First-principles data

electron-induced loss of a singly charged chlorine cation from gas-phase MoF2Cl3 leaving neutral MoF2Cl2 and 2 free electrons / CCSD(T)//ωB97X-D3(BJ) (remark: not checked against measurements; some of this molecule's thresholds have a large triples correction) / thermochemical threshold at 0 K: 15.18 eV
the gas-phase dissociative ionization e⁻ + Mo(iPr)Cl5 → MoCl5⁺ + iPr + 2 e⁻ / r2SCAN-D4//ωB97X-D3(BJ) (remark: not checked against measurements) / thermochemical threshold at 0 K: 9.33 eV
dissociative electron ionisation of an isolated RuF(OH) molecule into RuF⁺, neutral OH and 2 outgoing electrons / CCSD(T)//ωB97X-D3(BJ) (remark: not checked against measurements) / thermochemical threshold at 0 K: 12.40 eV
the gas-phase dissociative ionization e⁻ + RuF2(OH) → RuF(OH) + F⁺ + 2 e⁻ / PBE0-D3(BJ)//ωB97X-D3(BJ) (remark: not checked against measurements) / thermochemical threshold at 0 K: 20.93 eV
gas-phase dissociative ionization e⁻ + AlMe3(NH3) → AlMe2(NH3) + CH3⁺ + 2 e⁻ / r2SCAN-D4//ωB97X-D3(BJ) (remark: not checked against measurements) / thermochemical threshold at 0 K: 13.53 eV
the gas-phase ion-pair formation e⁻ + O2CH → HCO⁺ + O⁻ + e⁻, parent molecule: the neutral radical of the formato ligand / ωB97M-V//ωB97X-D3(BJ) (remark: not checked against measurements) / thermochemical threshold at 0 K: 11.00 eV
gas-phase dissociative electron attachment e⁻ + AlMe(OEt) → Al(OEt) + CH3⁻ / B2GP-PLYP-D3(BJ)//ωB97X-D3(BJ) (remark: not checked against measurements) / thermochemical threshold at 0 K: 1.39 eV
gas-phase dissociative ionization e⁻ + AsH2(tBu) → AsH2 + tBu⁺ + 2 e⁻ / CCSD(T)//ωB97X-D3(BJ) (remark: not checked against measurements) / thermochemical threshold at 0 K: 9.24 eV
EI fragmentation Hf(OH)3 + e⁻ → [OH]⁺ + Hf(OH)2 + 2e⁻ (gas phase) / r2SCAN-D4//ωB97X-D3(BJ) (remark: not checked against measurements) / thermochemical threshold at 0 K: 18.85 eV
gas-phase dissociative ionization e⁻ + Ru(acac)(CO) → Ru(CO)⁺ + acac + 2 e⁻, acac: acetylacetonato / r2SCAN-D4//ωB97X-D3(BJ) (remark: not checked against measurements) / thermochemical threshold at 0 K: 11.68 eV
gas-phase dissociative ionization e⁻ + SiMe2(iBu) → SiMe2 + iBu⁺ (rearranged) + 2 e⁻ / ωB97M-V//ωB97X-D3(BJ) (remark: not checked against measurements) / thermochemical threshold at 0 K: 8.80 eV
gas-phase dissociative ionization e⁻ + ZrCp(NMe2)3 → ZrCp(NMe2)2⁺ + NMe2 + 2 e⁻ / B2GP-PLYP-D3(BJ)//ωB97X-D3(BJ) (remark: not checked against measurements) / thermochemical threshold at 0 K: 8.81 eV
gas-phase dissociative ionization e⁻ + SiMeBr → SiMe⁺ + Br + 2 e⁻ / PBE0-D3(BJ)//ωB97X-D3(BJ) (remark: not checked against measurements) / thermochemical threshold at 0 K: 10.94 eV
the gas-phase dissociative ionization e⁻ + SnClI3 → SnI3 + Cl⁺ + 2 e⁻ / PBE0-D3(BJ)//ωB97X-D3(BJ) (remark: not checked against measurements) / thermochemical threshold at 0 K: 16.29 eV
the gas-phase dissociative ionization e⁻ + SiMeF → SiF⁺ + CH3 + 2 e⁻ / CCSD(T)//ωB97X-D3(BJ) (remark: not checked against measurements) / thermochemical threshold at 0 K: 10.56 eV
gas-phase dissociative electron attachment e⁻ + NiH(dmap) → Ni(dmap) + H⁻, dmap: 1-dimethylamino-2-propoxo / B2GP-PLYP-D3(BJ)//ωB97X-D3(BJ) (remark: not checked against measurements; spin-contaminated; an electronic state is unsure) / thermochemical threshold at 0 K: 2.87 eV
electron-impact cracking of MoHF3 gas to MoF3⁺ + H + 2e⁻ / PBE0-D3(BJ)//ωB97X-D3(BJ) (remark: not checked against measurements) / thermochemical threshold at 0 K: 11.89 eV
gas-phase ion-pair dissociation e⁻ + MoO2F → MoO2⁺ + F⁻ + e⁻ / B2GP-PLYP-D3(BJ)//ωB97X-D3(BJ) (remark: not checked against measurements; spin-contaminated) / thermochemical threshold at 0 K: 11.13 eV
gas-phase dissociative ionization e⁻ + SiMe2(OtBu) → SiMe2 + OtBu⁺ (rearranged) + 2 e⁻ / ωB97M-V//ωB97X-D3(BJ) (remark: not checked against measurements) / thermochemical threshold at 0 K: 9.49 eV
dissociative electron ionisation of an isolated AlH2(NCO) molecule into AlH2⁺, neutral NCO and 2 outgoing electrons / B2GP-PLYP-D3(BJ)//ωB97X-D3(BJ) (remark: not checked against measurements) / thermochemical threshold at 0 K: 12.50 eV
gas-phase ion-pair dissociation e⁻ + SiHBrI → SiHI⁺ + Br⁻ + e⁻ / r2SCAN-D4//ωB97X-D3(BJ) (remark: not checked against measurements) / thermochemical threshold at 0 K: 8.19 eV
Ni⁺ + I + 2e⁻ channel of gas-phase NiI electron ionization / r2SCAN-D4//ωB97X-D3(BJ) (remark: not checked against measurements; includes a large, rough spin-orbit shift) / thermochemical threshold at 0 K: 11.09 eV
electron-induced loss of a singly charged hydrogen cation from gas-phase Si(O)HBr leaving neutral SiOBr and 2 free electrons / CCSD(T)//ωB97X-D3(BJ) (remark: not checked against measurements) / thermochemical threshold at 0 K: 17.09 eV
gas-phase ion-pair formation e⁻ + AlMe(nPr) → AlMe⁺ + nPr⁻ + e⁻ / r2SCAN-D4//ωB97X-D3(BJ) (remark: not checked against measurements) / thermochemical threshold at 0 K: 9.52 eV